Calculated properties

## Cu3Au-type ZnPt3
RPBE results
DOS near E_F (about ±0.2 eV): 0.975 states/eV per atom
⟨v_F⟩: 3.826 10⁵ m/s

## SnSiC2 (#115)
DFT-LDA results
B_0: 182 GPa

## In5Ga3N8 (#81), neutral Ga on the In site (site 1 of 4), 32-atom cell, from the pure elements
SevenNet-l3i5 (machine-learned potential) results
formation energy E_f: -1.01 eV

## fluorite-type SrCl2(110) surface, 22.0 Å film
HSE06@PBE results
VBM depth below vacuum: 7.15 eV